Simulation summary

compound  theory  result
tetragonal InGaSb2(100) [zincblende (110)] with a cubic rhodium(110) overlayer  r²SCAN+rVV10  minimum atom–atom distance between film and substrate 2.49 angstrom; interface dipole potential 0.178 eV
tetragonal copper(I) sulfide (101) with a cubic platinum(100) overlayer  r²SCAN+rVV10  minimum atom–atom distance between film and substrate 2.28 angstrom; interface dipole potential 0.889 eV
monoclinic PbTi3O7(100) with a tetragonal CoPt(100) overlayer  r²SCAN+rVV10  minimum atom–atom distance between film and substrate 1.94 angstrom; interface dipole potential 1.50 eV
cubic boron phosphide (110) with a cubic SrTl(110) overlayer  r²SCAN+rVV10  minimum atom–atom distance between film and substrate 2.62 angstrom; interface dipole potential -2.13 eV
P63/mmc Hf2S(0001) on Pnnm OsP2(010)  r²SCAN+rVV10  minimum atom–atom distance between film and substrate 2.50 angstrom; interface dipole potential -0.543 eV
silica(101) (P41212) with an orthorhombic ruthenium diphosphide (010) overlayer  r²SCAN+rVV10  minimum atom–atom distance between film and substrate 1.64 angstrom; interface dipole potential -1.42 eV
rhombohedral ZnPdF6(0001) with a hexagonal carbon(0001) overlayer  r²SCAN+rVV10  minimum atom–atom distance between film and substrate 2.92 angstrom; interface dipole potential -3.86 eV
tetragonal lead titanate (100) with a cubic actinium dihydride (110) overlayer  r²SCAN+rVV10  minimum atom–atom distance between film and substrate 1.95 angstrom; interface dipole potential -1.60 eV
rhombohedral iridium trifluoride (0001) with a cubic copper(111) overlayer  r²SCAN+rVV10  minimum atom–atom distance between film and substrate 2.01 angstrom
trigonal silicon nitride (10-10) with a hexagonal pentatitanium trisilicide (10-11) overlayer  r²SCAN+rVV10  minimum atom–atom distance between film and substrate 1.94 angstrom; interface dipole potential -0.613 eV
trigonal hafnium disulfide (0001) with a tetragonal diplatinum silicide (101) overlayer  r²SCAN+rVV10  minimum atom–atom distance between film and substrate 2.47 angstrom; interface dipole potential -0.0919 eV
tetragonal CZTS(001) with an orthorhombic sodium pentasulfide (011) overlayer  r²SCAN+rVV10  minimum atom–atom distance between film and substrate 2.08 angstrom